Crystal	Space group	Case	Functional	Remark	Result
La2Pd2In	P4/mbm	-	MS-B86bl	-	mean atomic volume 25 Å3/atom
orthorhombic HfZr2Ni4Ge2Si2	Immm, no. 71	-	LDA	doubtful: it includes the strain energy of another functional's geometry	ΔH_f -0.9 eV atom⁻¹
CoNi8CuSn2	P3m1	-	r2SCAN+rVV10	-	density of states within about 0.4 eV of the Fermi energy 0.855 states/eV per atom; spin polarization near the Fermi level -39.88 %; largest atomic spin magnetic moment 2.157 Bohr magnetons
orthorhombic CoNiB2	Pmc2_1, no. 26	-	HSE06	doubtful: it includes the strain energy of another functional's geometry	ΔH_f -0.1 eV atom⁻¹
orthorhombic Ba2Bi2O5	Ima2, no. 46	ε_biax = -3% in the (001) plane	HSE06	-	mean atomic volume 19 Å3/atom
monoclinic Co2Pt5Ni3	C2/m, no. 12	-	PET-OMat-S (machine-learned potential)	without LO-TO splitting	top zone-centre optical mode 230 cm⁻¹
ScMn6Al2Ge4	P-6m2	spins alternating (10-11) planes	TASK	-	computed VBM–CBM gap 0.0 eV
tetragonal ordered Zr0.5Ti0.5Pd	P4/mmm, no. 123	ε_biax = -1.5% in the (001) plane	r²SCAN	-	mean atomic volume 17 Å3/atom